Calculated properties

Formula & System & Method & Remark & log10 of the uptake selectivity for Ru(0001) over SiO2 (ratio of rates) at 150 °C \\
\hline
bare Ru(0001) surface relative to amorphous SiO2 with 4.1 OH nm⁻² & initial uptake of tricarbonyl(trimethylenemethane)ruthenium after the inhibitor acetylacetone (enol) (100 Pa; a full layer wherever it stays), P_prec = 10 Pa & transition-state theory on rev-vdW-DF2//r2SCAN+rVV10 (no better than guessing on published processes) & this method missed its lab check on sticking probabilities; first steps on ideal surfaces, not a film's selectivity; one patch of a glass that a learned potential made; the reference surface relaxed to a lower form; the slab has a lower form; this approach missed its lab check on selectivity; uptake on Ru(0001) is rough & -2.7 \\